monoclinic HfO2 in P21/c, S on O's site, charge +3, spin 1/2, on the O site with 3 Hf at a mean 2.08 Å, about C1 symmetry, nucleus: S with 2 O at 1.70 to 1.98 Å and 3 Hf at 2.49 to 2.84 Å, part of the defect and with the most spin by r2SCAN on HSE06 geometries (remark: this charge is never the stable one) → net spin within the atom's Voronoi cell 0.479 electrons
alpha-quartz O2Si, Li interstitial (Li_i), charge 0, spin 1/2, about C1 symmetry, nucleus: Si with 4 O at 1.65 to 1.76 Å, with the most spin by r2SCAN on HSE06 geometries (remark: this charge is never the stable one; its structure isn't quite that of the measured centre) → net spin within the atom's Voronoi cell 0.510 electrons
diamond cubic Si, H interstitial neighboring Au on a lattice site (H_i–Au_Si), charge -1, spin 1/2, about C1 symmetry, nucleus: Si with 3 Si at 2.32 to 2.35 Å, 1 Au at 2.45 Å and 1 H at 2.62 Å, with the most spin by DD-PBE0 on HSE06 geometries → net spin within the atom's Voronoi cell 0.193 electrons
4H-CSi, silicon–carbon divacancy (Va_Si–Va_C), 4H polytype, charge 0, spin 1, on the hexagonal site of Si and the quasi-cubic site of C, about Cs symmetry, nucleus: Si with 4 C at 1.83 to 1.91 Å, 1.83 Å from the atom with the most spin, mean of 2 alike, the 3rd highest in isotropic coupling's size of 3 such by r2SCAN on HSE06 geometries (remark: the ground state is unsure) → net spin within the atom's Voronoi cell 0.009 electrons